Simulation summary

Formula; Symmetry; Case; Functional; Remark; Result
WMoP2Br2; P-6m2; at 0.5 GPa; rev-vdW-DF2; -; density of states within about 0.2 eV of the Fermi level 0.974 states/eV per atom
monoclinic ordered Hf₀.₅Ti₀.₅NbN₂; P2/m, monoclinic; (001) in-plane biaxial strain of +1.5%; r2SCAN+rVV10; -; density of states within about 0.2 eV of the Fermi level 0.397 states/eV per atom
InP; P4/mmm; -; vdW-DF-C09; doubtful; "density of states within about 0.2 eV of the Fermi level 0.511 states/eV per atom; mean Fermi velocity 10.49 10⁵ m/s"
orthorhombic TiTaGe₂Si₂; F222, orthorhombic; -; LDA; -; density of states within about 0.2 eV of the Fermi level 0.299 states/eV per atom